orthorhombic InBN$_{2}$ in Aem2, #39 by r²SCAN+rVV10 → electron effective mass 0.47 m_e
Mg2GeTiO6 in Cc, on the lattice of Mg2GeSiO6 by r2SCAN (remark: doubtful) → electron effective mass 5.45 m_e
monoclinic Al$_{2}$B$_{3}$N$_{3}$P$_{2}$ in Cm, #8, under 5 GPa pressure by GLLB-SC (remark: doubtful) → electron effective mass 0.50 m_e
monoclinic Zr$_{2}$TiGeO$_{8}$ in Cm, #8, biaxially strained by +1% in the (100) plane by TPSS → electron effective mass 1.39 m_e
rhombohedral ZrSn$_{3}$S$_{8}$ in R-3m, #166, biaxially strained by +1.5% in the (0001) plane by PBEsol → electron effective mass 0.16 m_e
Ba3ZrTi2O9 in P4mm, at 5 GPa by PBEsol → electron effective mass 0.62 m_e
trigonal KTlCl$_{2}$ in P-3m1, #164 by LDA → electron effective mass 0.40 m_e
hexagonal TiO$_{2}$ in P6$_{2}$22, #180 by RPBE → electron effective mass 1.19 m_e; vs lab value: TiO2 (anatase, I41/amd): electron mass = 1 m_e (single crystal)
YOI in P4/nmm, on the lattice of BiOI by r2SCAN → electron effective mass 1.86 m_e
rhombohedral ScInO$_{3}$ in R3c, #161 by PBE → electron effective mass 0.40 m_e
monoclinic Ag$_{2}$CO$_{3}$, uniaxial strain ∥ [010]: -2.4% by r2SCAN → electron effective mass 0.76 m_e
tetragonal CaTiO$_{3}$ in I4/mcm, #140, uniaxial strain ∥ [110]: -3% by r2SCAN (remark: doubtful) → electron effective mass 0.91 m_e
rorisite (CaFCl), biaxially strained by +3.6% in the (100) plane by AM05 → electron effective mass 0.86 m_e
monoclinic ordered Sc$_{0.75}$In$_{0.25}$N in P2$_{1}$/m, #11 by PBEsol → electron effective mass 0.45 m_e
6H-SiC in P6$_{3}$mc, #186, biaxially strained by +1.2% in the (11-20) plane by GFN1-xTB (tight binding) → electron effective mass 0.60 m_e; vs lab value: unstrained SiC (6H, P63mc): electron mass = 0.61 m_e
tetragonal LaYAl$_{2}$O$_{6}$ in I-42m, #121, uniaxial strain ∥ [001]: -3% by optB86b-vdW → electron effective mass 0.66 m_e
c-HfO$_{2}$, under 9 GPa pressure by LDA → electron effective mass 0.77 m_e
Ge3Si3N8 in R3, -4.5% biaxial strain in the (0001) plane, other dimensions held by PBEsol (remark: doubtful) → electron effective mass 1.09 m_e
orthorhombic InPO$_{4}$ in Cmmm, #65 by PBEsol → electron effective mass 0.24 m_e
rhombohedral InGa$_{2}$AlO$_{6}$ in R3, #146, shear strain of +3.38% between the [0001] and [11-20] directions by PBEsol → electron effective mass 0.24 m_e
monoclinic ZrS$_{2}$ in P2$_{1}$/c, #14, uniaxial strain ∥ [001]: +1.5% by PBEsol → electron effective mass 0.54 m_e
monoclinic Pb$_{4}$SnTe$_{5}$ in C2/m, #12 by mBJ (remark: doubtful) → electron effective mass 0.16 m_e
hexagonal Na$_{2}$CO$_{3}$ in P6$_{3}$/mmc, #194, biaxially strained by +1.5% in the (0001) plane by PBE → electron effective mass 0.61 m_e
cubic Cu$_{3}$AgCl$_{4}$ in P-43m, #215 by PBEsol → electron effective mass 0.19 m_e
monoclinic SnSi$_{11}$ in Cm, #8, uniaxial strain ∥ [001]: -0.75% by GFN1-xTB (tight binding) (remark: doubtful) → electron effective mass 0.40 m_e
PbSi5N8 in Pm by LDA → electron effective mass 0.56 m_e
monoclinic In$_{2}$GaAlN$_{4}$ in Cm, #8 by BLYP → electron effective mass 0.12 m_e
monoclinic SnSi$_{5}$C$_{6}$ in Cm, #8, biaxially strained by +2.4% in the (001) plane by r2SCAN → electron effective mass 0.42 m_e
monoclinic MnZnBr$_{4}$ in P2/m, #10 by rev-vdW-DF2 → electron effective mass 0.93 m_e
trigonal MgGeN$_{2}$ in P3m1, #156 by r2SCAN → electron effective mass 0.16 m_e
AlNbO4 in P-4m2 by MS2 (remark: doubtful) → electron effective mass 0.71 m_e
trigonal Mo$_{2}$SSe$_{2}$Te in P3m1, #156, biaxially strained by +1.5% in the (0001) plane by WC → electron effective mass 0.65 m_e